{"formula": "HfZrTiN3", "sg": "P-3m1", "xc": "r²SCAN", "energy of formation [eV/atom]": -1.9}
{"formula": "ZrPSe", "sg": "Immm", "xc": "PET-OMat-S (machine-learned potential)", "energy of formation [eV/atom]": -1.1}
{"formula": "Li2HgSiSSe3", "sg": "Cm", "xc": "PET-MAD-S 1.6 (machine-learned potential)", "energy of formation [eV/atom]": -0.9}
{"formula": "Ta3Ge4Si2", "sg": "C222", "xc": "vdW-DF3-opt1", "remark": "doubtful: it includes the strain energy of another functional's geometry", "energy of formation [eV/atom]": -0.3}
{"formula": "La2PtCu", "sg": "Amm2", "xc": "r²SCAN", "energy of formation [eV/atom]": -0.7}
{"formula": "Hf3ZrC4", "sg": "P4/mmm", "xc": "MS1", "energy of formation [eV/atom]": -0.9}
{"formula": "Sr4TeS3", "sg": "Pm-3m", "xc": "LDA", "remark": "doubtful: it includes the strain energy of another functional's geometry", "energy of formation [eV/atom]": -2.1}
{"formula": "Co2RhNi3Zn6", "sg": "Immm", "xc": "LDA", "remark": "doubtful: it includes the strain energy of another functional's geometry", "energy of formation [eV/atom]": -0.2}
{"formula": "Cd5S3Se2", "sg": "R3m", "xc": "r²SCAN+D3(BJ)", "remark": "doubtful: it includes the strain energy of another functional's geometry", "energy of formation [eV/atom]": -0.8}
{"formula": "IrTaO4", "sg": "I41md", "xc": "AM05", "remark": "doubtful: it includes the strain energy of another functional's geometry", "energy of formation [eV/atom]": -1.8}
{"formula": "Mg3AlGaSe6", "sg": "R3m", "xc": "LDA", "remark": "doubtful: it includes the strain energy of another functional's geometry", "energy of formation [eV/atom]": -0.9}
{"formula": "double perovskite Ba2ScNbO6", "xc": "LDA", "remark": "doubtful: it includes the strain energy of another functional's geometry", "energy of formation [eV/atom]": -3.5}
{"formula": "CaRu2Zn2B", "sg": "P4/mmm", "xc": "PET-OMat-S (machine-learned potential)", "energy of formation [eV/atom]": -0.2}
{"formula": "MgHf2C", "sg": "P63/mmc", "xc": "SCAN", "energy of formation [eV/atom]": -0.6}
{"formula": "xenotime-type gadolinium(III) arsenate", "xc": "SOGGA", "energy of formation [eV/atom]": -2.4}
{"formula": "HgSn4S5", "sg": "R-3m", "xc": "SCAN+rVV10", "energy of formation [eV/atom]": -0.3}